gillespite (BaFeSi₄O₁₀) was studied in r2SCAN0, Reuss's bound, as under hydrostatic pressure, where its bulk modulus equals 86 GPa. Measurements on it find a bulk modulus of 62 GPa (gillespite I (tetragonal), single crystal, isothermal, static compression).

trirutile cobalt(II) tantalate was studied in B3LYP (remark: in its own antiferromagnetic order), where its net magnetic moment equals 0.00 μB per atom.